Calculated properties

BaGeOS2 in Ama2 by r2SCAN+rVV10 -> density 3.92 g/cm³, formation energy ΔEcp relative to the most competing phases 15 meV per atom, cohesive energy of the solid 4.83 eV/atom [expt.: BaGeOS2 (orthorhombic, P212121): density = 3.925 g/cm³ (calculated from X-ray cell)]
CoPdF6 in R-3 by r2SCAN+U -> density 4.80 g/cm³, formation energy ΔEcp relative to the most competing phases -23 meV per atom
URuSi in Pnma by DFT (r2SCAN) -> density 11.83 g/cm³, formation energy ΔEcp relative to the most competing phases 28 meV per atom, electronic density of states at the Fermi level N(EF) 0.39 per eV per atom
Pt4AlSi in P31m by DFT (r2SCAN) -> density 15.60 g/cm³, formation energy ΔEcp relative to the most competing phases 146 meV per atom, cohesive energy of the solid 5.88 eV/atom, electronic density of states at the Fermi level N(EF) 0.34 per eV per atom
Cr4B6O15 in P21 by r2SCAN+U -> density 3.21 g/cm³, formation energy ΔEcp relative to the most competing phases 36 meV per atom
ScNbGa in P4/nmm by DFT (PBE) -> density 5.88 g/cm³, formation energy ΔEcp relative to the most competing phases -1 meV per atom, cohesive energy of the solid 5.00 eV/atom, electronic density of states at the Fermi level N(EF) 0.53 per eV per atom
U4B15 in Amm2 by DFT (PBE) -> density 9.65 g/cm³, formation energy ΔEcp relative to the most competing phases 142 meV per atom, cohesive energy of the solid 6.63 eV/atom, electronic density of states at the Fermi level N(EF) 0.76 per eV per atom
dipraseodymium trioxide in R-3c by DFT (r2SCAN) -> density 6.38 g/cm³, formation energy ΔEcp relative to the most competing phases 48 meV per atom [expt.: Pr2O3 (hexagonal, P-3m1): density = 7.07 g/cm³ (printed as relative density)]
barium metaborate in P212121 by DFT (r2SCAN) -> density 4.12 g/cm³, formation energy ΔEcp relative to the most competing phases 40 meV per atom, cohesive energy of the solid 6.54 eV/atom [expt.: BaB2O4 (β, R3c): density = 3.849 g/cm³]
FeBrF2 in C2221 by r2SCAN+U -> density 4.51 g/cm³, formation energy ΔEcp relative to the most competing phases 96 meV per atom
ThUTe in P4mm by r2SCAN+rVV10 -> density 12.39 g/cm³, formation energy ΔEcp relative to the most competing phases 317 meV per atom, cohesive energy of the solid 5.49 eV/atom, electronic density of states at the Fermi level N(EF) 1.11 per eV per atom
Cs4PtI2 in Pbam by DFT (PBE) -> density 4.04 g/cm³, cohesive energy of the solid 2.49 eV/atom